First-principles data

CoPtO2 [R-3m, no. 166], cell and coordinates from the r²SCAN meta-GGA by r²SCAN -> a-axis ρ₀λ figure of merit in the constant-mean-free-path approximation 14.7 ×10⁻¹⁶ Ω m², ρ₀λ product along c (constant mean free path approximation) 34800 ×10⁻¹⁶ Ω m², ρλ product (constant mean free path, from the direction-averaged conductivity) 22.1 ×10⁻¹⁶ Ω m²
PdAl [P213, no. 198] by PBEsol (remark: not checked against measurements) -> ρ₀λ product (constant mean free path approximation) 18.8 ×10⁻¹⁶ Ω m²
BaPd2Sb2 [P4/nmm, no. 129], cell and coordinates from the r²SCAN meta-GGA by LAK -> a-axis ρ₀λ figure of merit in the constant-mean-free-path approximation 12.6 ×10⁻¹⁶ Ω m², ρ₀λ product along c (constant mean free path approximation) 65.3 ×10⁻¹⁶ Ω m², ρλ product (constant mean free path, from the direction-averaged conductivity) 17.2 ×10⁻¹⁶ Ω m²
BaPdAs2 [Cmcm], r2SCAN structure, axes c < a < b by PBEsol -> a-axis ρ₀λ figure of merit in the constant-mean-free-path approximation 21.0 ×10⁻¹⁶ Ω m², resistivity–mean free path product for transport along b, constant-λ approximation 63.0 ×10⁻¹⁶ Ω m², ρ₀λ product along c (constant mean free path approximation) 15.8 ×10⁻¹⁶ Ω m², ρλ product (constant mean free path, from the direction-averaged conductivity) 23.7 ×10⁻¹⁶ Ω m²
L21 Cu2ZrIn, cell and coordinates from the r²SCAN meta-GGA by LAK -> ρ₀λ product (constant mean free path approximation) 13.2 ×10⁻¹⁶ Ω m²
Ta3Ga2 [P4/mbm, no. 127], cell and coordinates from the r²SCAN meta-GGA by LAK -> a-axis ρ₀λ figure of merit in the constant-mean-free-path approximation 27.5 ×10⁻¹⁶ Ω m², ρ₀λ product along c (constant mean free path approximation) 11.7 ×10⁻¹⁶ Ω m², ρλ product (constant mean free path, from the direction-averaged conductivity) 18.9 ×10⁻¹⁶ Ω m²
D019 MoIr3 by RPBE (remark: not checked against measurements) -> a-axis ρ₀λ figure of merit in the constant-mean-free-path approximation 9.75 ×10⁻¹⁶ Ω m², ρ₀λ product along c (constant mean free path approximation) 8.63 ×10⁻¹⁶ Ω m², direction-averaged ρ₀λ product (constant mean free path approximation) 9.35 ×10⁻¹⁶ Ω m²
BaNiSn3 [I4mm, no. 107], cell and coordinates from the r²SCAN meta-GGA by r2SCAN + SOC -> a-axis ρ₀λ figure of merit in the constant-mean-free-path approximation 19.2 ×10⁻¹⁶ Ω m², ρ₀λ product along c (constant mean free path approximation) 26.2 ×10⁻¹⁶ Ω m², ρλ product (constant mean free path, from the direction-averaged conductivity) 21.1 ×10⁻¹⁶ Ω m²